{"formula": "bare Al(111)", "case": "ordered monolayer of the carboxylic acid C13H23F3O2 (R-COOH → RCOO* + ½ H2, R = 12,12,12-trifluorododecyl), 3.63 molecules per nm², 1 per cell", "xc": "rev-vdW-DF2", "remark": "this kind of calculation missed its lab check; such tilts were far too large", "chain tilt with respect to the substrate normal [deg]": 48}
{"formula": "clean rutile SnO2(110) slab", "case": "ordered monolayer of the phosphonic acid C6H2F5O3P (R-PO(OH)2 → RPO3H* + H*, R = pentafluorophenyl, H* on a surface anion), 2.33 molecules per nm², 1 per cell", "xc": "rev-vdW-DF2", "remark": "this kind of calculation missed its lab check; sensitive to the slab's thickness; such tilts were far too large; protons moved, so the layer isn't quite the equation's product", "chain tilt with respect to the substrate normal [deg]": 40}
{"formula": "pristine (001) facet of monoclinic-phase WO3", "case": "ordered monolayer of the carboxylic acid C8H8O2 (R-COOH → RCOO* + H*, R = benzyl, H* on a surface anion), 1.84 molecules per nm², 1 per cell", "xc": "rev-vdW-DF2", "remark": "this kind of calculation missed its lab check; such tilts were far too large; protons moved, so the layer isn't quite the equation's product", "chain tilt with respect to the substrate normal [deg]": 75}
{"formula": "bare Cu(110) substrate", "case": "ordered monolayer of the carboxylic acid C7H6O2 (R-COOH → RCOO* + ½ H2, R = phenyl), 3.72 molecules per nm², 1 per cell", "xc": "rev-vdW-DF2", "remark": "this kind of calculation missed its lab check; such tilts were far too large", "chain tilt with respect to the substrate normal [deg]": 24}
{"formula": "β-Si3N4(0001) with 6.0 OH and 6.0 NH per nm²", "case": "ordered monolayer of the aminosilane C15H33NSi (O-H* + R-SiMe2(NMe2) → O-SiMe2R* + HNMe2, R = undec-10-enyl), 2 molecules per nm², 1 per cell", "xc": "rev-vdW-DF2", "remark": "this kind of calculation missed its lab check; such tilts were far too large", "chain tilt with respect to the substrate normal [deg]": 67}
{"formula": "clean RuAl(110) surface", "case": "ordered monolayer of the thiol C11H24OS (R-SH → RS* + ½ H2, R = 11-hydroxyundecyl), 3.99 molecules per nm², 1 per cell", "xc": "rev-vdW-DF2", "remark": "this kind of calculation missed its lab check; r2SCAN+rVV10's magnetism here may be an artefact; such tilts were far too large", "chain tilt with respect to the substrate normal [deg]": 45}
{"formula": "bare Ag(111) substrate", "case": "ordered monolayer of the phosphonic acid C11H25O3P (R-PO(OH)2 → RPO3H* + ½ H2, R = undecyl), 4.63 molecules per nm², 1 per cell", "xc": "rev-vdW-DF2", "remark": "this kind of calculation missed its lab check; such tilts were far too large", "chain tilt with respect to the substrate normal [deg]": 38}
{"formula": "unpassivated (10-10) face of wurtzite ZnO", "case": "ordered monolayer of the phosphonic acid C6H7O3P (R-PO(OH)2 → RPO3H* + H*, R = phenyl, H* on a surface anion), 2.98 molecules per nm², 1 per cell", "xc": "rev-vdW-DF2", "remark": "this kind of calculation missed its lab check; such tilts were far too large", "chain tilt with respect to the substrate normal [deg]": 18}
{"formula": "bare W(110) substrate", "case": "ordered monolayer of the phosphonic acid C11H23O3P (R-PO(OH)2 → RPO3H* + ½ H2, R = undec-10-enyl), 3.54 molecules per nm², 1 per cell", "xc": "rev-vdW-DF2", "remark": "this kind of calculation missed its lab check; such tilts were far too large", "chain tilt with respect to the substrate normal [deg]": 52}
{"formula": "bare rutile TiO2(110)", "case": "ordered monolayer of the carboxylic acid C12H25NO2 (R-COOH → RCOO* + H*, R = 11-aminoundecyl, H* on a surface anion), 2.61 molecules per nm², 1 per cell", "xc": "rev-vdW-DF2", "remark": "this kind of calculation missed its lab check; sensitive to the slab's thickness; such tilts were far too large", "chain tilt with respect to the substrate normal [deg]": 65}